| Formula | Symmetry | Functional | Bulk modulus [GPa] |
|---|---|---|---|
| monoclinic Ni₃As₂Te₂ | C2/m, No. 12 | PET-OMat-S (machine-learned potential) | 93 |